formula, symmetry, method, calculated direct band gap [eV], D_calc [g cm⁻³], energy relative to the most stable decomposition products [meV atom⁻¹]
Y5AlTiSi5O21, P1, PBE0, 6.67, 3.98, 36